DFT results

compound & space group & case & method & remark & result \\
\hline
the reaction CHNH* → CH* + NH* on W(110) & - & - & harmonic transition-state theory on r2SCAN+rVV10//rev-vdW-DF2 & the same calculation in rev-vdW-DF2 missed its lab check on barriers & lg(k$_{fwd}$/s⁻¹) at 200 °C 7.4; lg(k$_{fwd}$/s⁻¹) at 300 °C 8.4; lg(k$_{fwd}$/s⁻¹) at 400 °C 9.1; log10 of the site-normalized backward rate constant in s⁻¹ at unit coverages, 300 °C -5.3 \\
InGaZnO$_4$ (amorphous, low density, 5.53 g/cm³) & - & Zn atom (bonded to 4 O; 2.42 Å from the defect) at interstitial H (charge -1; as a hydroxyl; nearest metals Zn at 2.3 Å, Zn at 2.4 Å, Ga at 3.0 Å, In at 3.0 Å and Zn at 3.0 Å) & DFT (r2SCAN) & such values missed their lab check; a learned potential made the glass; metals trap two of the electrons, and in HSE06 such forms are almost never as stable as charge +1; includes a lasting rearrangement of the glass; the sign means little, as η is near 1 & ⁶⁷Zn quadrupolar coupling constant C_Q -3.8 MHz; quadrupolar asymmetry 0.92 \\
dissociation of adsorbed SiHCl$_3$ into adsorbed SiCl$_3$ and H on Mo(110) & - & - & RPBE//rev-vdW-DF2 & it probably has a faster way to split; the saddle is mainly another motion than the bond's breaking; the reactant is unbound in this method, so this means little; the top lies below the separated reactants or products & activation energy from the adsorbed reactant -0.18 eV \\
migration of Ga atoms along the symmetric Σ7 [-111] tilt grain boundary on the (321) plane in fcc Al & - & - & RPBE & the same calculation in r2SCAN missed its lab check & E$_a$ along [-111], with any defect formation energy included 0.77 eV; E$_a$ along [1-45], with any defect formation energy included 0.77 eV \\
baddeleyite-type hafnium oxide & - & substitutional bismuth impurity at the hafnium site, net spin moment: 1 μB for charge 0, 0 μB for charge -1 & DFT (r2SCAN) & one charge is never the lowest (negative U); such barriers missed their lab check, and real ones can be far lower & ΔE$_b$ for electron capture, q = 0 (classical, from potential energy curves along the configuration coordinate) 1.57 eV; nonradiative electron capture barrier in the Marcus approximation, charge state 0 before capture 1.87 eV \\
Er-doped tetragonal (P42/nmc) Hf$_{0.5}$Zr$_{0.5}$O$_2$ with Er on 6.25% of cation sites and compensating vacancies on 1.56% of O sites & - & fully relaxed Hf$_{15}$Zr$_{15}$Er$_2$O$_{63}$ supercell, one special quasi-random structure & DFT-LDA & not checked against measurements & ⟨ε$_∞$⟩ 5.35 \\
α-cristobalite SiO2(101) with 4.9 single silanols per nm² & - & etch step (*O)TiF3 + HF(g) → *OH + TiF4(g) (HF breaking the last Ti-O back bond; once the site has reacted with 2 HF; Ti in place of the reacting Si atom; the site also has a dative bond to *OH), 1.63 nm² cell & r2SCAN+rVV10 & not checked against measurements & reactant adsorption energy (negative if bound) -0.58 eV; relative energy of the separated products (separated reactants = 0) 0.46 eV; reaction energy from separated reactants to separated products at the most favorable site found 0.28 eV; energy of the adsorbed products relative to the separated reactants -0.21 eV \\
dissociation step *CNC(CH₃)NC → *CH₃CNC + *CN on the (111) facet of Rh & - & - & harmonic transition-state theory on optB88-vdW//rev-vdW-DF2 & the same calculation in rev-vdW-DF2 missed its lab check on barriers & lg(k$_{fwd}$/s⁻¹) at 200 °C -6.7; lg(k$_{fwd}$/s⁻¹) at 300 °C -3.3; lg(k$_{fwd}$/s⁻¹) at 400 °C -0.9; log10 of the site-normalized backward rate constant in s⁻¹ at unit coverages, 300 °C 6.5 \\
cyclo[CCH(O)CH2CH2CCHCH2CH] adsorbed on Ru(0001) & - & - & rev-vdW-DF2 & this method missed its lab check & E$_f$ [H$_2$O(g)/CH$_4$(g)/H$_2$(g) reference] 7.06 eV \\
Pd$_6$LuNaO$_8$ & Pm-3, cubic & r²SCAN geometry & PBEsol + Boltzmann transport with a constant mean free path & the same calculation in r2SCAN missed its lab check; it has a gap, or nearly one, in some functional, so may be no metal & apparent carrier concentration from the magnitude of the mean Hall coefficient at 295 K 6.26 ×10²² cm⁻³; 295 K Hall mobility per nm of MFP 0.133 cm² V⁻¹ s⁻¹ \\
non-crystalline In–Ga–Zn oxide with [In]:[Ga]:[Zn] = 5:1:6 & - & O atom (bonded to 2 In and 2 Zn at 1.91 to 2.32 Å), quenched, defect-free, sample ID 4 & HSE06 on r2SCAN geometries & such values missed their lab check; a learned potential made the glass; the sign means little, as η is near 1 & ¹⁷O quadrupole coupling constant (C_Q) 2.60 MHz \\
(OH + H)/Si(100)-(2×1) (one pair per dimer, all OH on one side of the row) & - & Ru atom (in O3Ru; bonded to 3 O, and to Si of the surface) of reacted RuO4 (split into O2Ru (on Si) and 2 × O (on Si)), adsorbate coverage of 0.85 per nm² & PBEsol ΔSCF on r2SCAN+rVV10 geometries & not checked against measurements; other products may be lower; less sure, as electrons probably drifted into a level that the hole pulls down; less sure for a transition metal in a compound & ΔE$_B$(Ru 3d5/2) relative to Ru bound to 4 O in RuO$_4$(g) -11.20 eV \\